DFT results

Q: What does r²SCAN on HSE06 geometries give for Os substituting for Hf in m-hafnium dioxide (charge -3, spin 1/2, about C1 symmetry, nucleus: O with 1 Os at 1.97 Å and 2 Hf at 1.98 to 2.10 Å, 1.97 Å from the atom with the most spin) (remark: this charge is never the stable one)?
A: The ¹⁷O C$_{Q}$ is -2.19 MHz and the N↑ − N↓ in the atom's Voronoi cell is 0.076 electrons.